{"formula": "sodium lithium aluminum arsenide (Na₂LiAlAs₂)", "sg": "Ibam", "xc": "r2SCAN meta-GGA", "energy above the convex hull [meV/atom]": 9, "crystal binding energy relative to isolated atoms [eV atom⁻¹]": 2.94, "D_calc [g/cm³]": 3.08}